Simulation summary

## Ba3Ti2SnO9 (P-3m1), neutral Ti vacancy, 30-atom cell
r2SCAN results
net spin magnetization integrated over the cell: 4 Bohr magnetons
largest atomic spin magnetic moment: 0.643 Bohr magnetons

## NbOBrI2 (C2), neutral I vacancy (site 1 of 2), 30-atom cell
r²SCAN+D3(BJ) results
net spin magnetization integrated over the cell: 1 Bohr magnetons

## TiTaFeCo (F-43m), neutral Ta-on-Co antisite, 32-atom cell
OFR2 results
remark: doubtful
net spin magnetization integrated over the cell: 11.45 Bohr magnetons

## wurtz-kesterite ZnLi2GeSe4, substitutional antimony on the selenium site (site 3 of 4), substituted fraction x = 1/16
PBEsol results
net spin magnetization integrated over the cell: 1 Bohr magnetons
largest atomic spin magnetic moment: 0.304 Bohr magnetons

## Zn7SSe6 (Imm2), neutral Zn vacancy (site 3 of 4), 28-atom cell
rev-vdW-DF2 results
remark: doubtful
net spin magnetization integrated over the cell: 0.197 Bohr magnetons
largest atomic spin magnetic moment: 0.055 Bohr magnetons

## Al3Ga2ScN6 (#156), substitutional oxygen on the nitrogen site (site 4 of 6), substituted fraction x = 1/18
PBEsol results
net spin magnetization integrated over the cell: 0.920 Bohr magnetons
largest atomic spin magnetic moment: 0.090 Bohr magnetons

## CoLaSrH6 (#216), neutral vacancy on the lanthanum sublattice, 36-site supercell
HSE06 results
remark: doubtful
net spin magnetization integrated over the cell: 5 Bohr magnetons

## Ta2Ba4O9 (#176), substitutional indium on the tantalum site, substituted fraction x = 1/4
r2SCAN results
net spin magnetization integrated over the cell: 2 Bohr magnetons
largest atomic spin magnetic moment: 0.583 Bohr magnetons

## TaCl3Br (#71), neutral vacancy on the bromine sublattice, 30-site supercell
vdW-DF-C09 results
net spin magnetization integrated over the cell: 1 Bohr magnetons
largest atomic spin magnetic moment: 0.397 Bohr magnetons

## B3P2As (#156), neutral vacancy on the arsenic sublattice, 24-site supercell
PBEsol+D3(BJ) results
remark: doubtful: the moment doesn't fit the electron count, so bands are partly filled on this k-mesh
net spin magnetization integrated over the cell: 0.625 Bohr magnetons
largest atomic spin magnetic moment: 0.137 Bohr magnetons

## cesium tellurite (#143), substitutional bismuth on the tellurium site, substituted fraction x = 1/6
mTASK results
net spin magnetization integrated over the cell: 0.998 Bohr magnetons
largest atomic spin magnetic moment: 0.267 Bohr magnetons

## copper(I) dicyanamide (#63), substitutional platinum on the copper site, substituted fraction x = 1/6
HSE06+D3(BJ) results
remark: doubtful
net spin magnetization integrated over the cell: 0.500 Bohr magnetons
largest atomic spin magnetic moment: 0.235 Bohr magnetons

## MnZnSiO5 (#2), substitutional iron on the manganese site (site 1 of 2), substituted fraction x = 1/4
r²SCAN+rVV10 results
remark: not the ground state
net spin magnetization integrated over the cell: 13 Bohr magnetons
largest atomic spin magnetic moment: 3.195 Bohr magnetons

## Cd8PS5Te2 (#1), two dopants in close proximity
TM results
remark: doubtful: the moment doesn't fit the electron count, so bands are partly filled on this k-mesh
net spin magnetization integrated over the cell: 0.712 Bohr magnetons
largest atomic spin magnetic moment: 0.132 Bohr magnetons

## CuSrNaF6 (#149), neutral interstitial argon atom, 27-site supercell
r²SCAN+D4 results
net spin magnetization integrated over the cell: 6 Bohr magnetons
largest atomic spin magnetic moment: 1.234 Bohr magnetons

## molybdenite (molybdenum disulphide) (#194), substitutional lanthanum on the molybdenum site, substituted fraction x = 1/8
LDA+U results
remark: doubtful
net spin magnetization integrated over the cell: 1.815 Bohr magnetons
largest atomic spin magnetic moment: 0.263 Bohr magnetons